Within HSE06 hybrid DFT, Te substituting for Cl (site 2 of 2) in Ag4Cl3Br (space group I-42m) (1 in 12) is found to have a calculated widest gap near the Fermi level of 1.591 eV, a calculated gap between filled and empty levels of 0.000 eV and a largest spin moment on one atom of 0.343 μB.
monoclinic AlTi4Sb (space group C2/m) was studied in r2SCAN+SOC, where its volume equals 17 Å³/atom.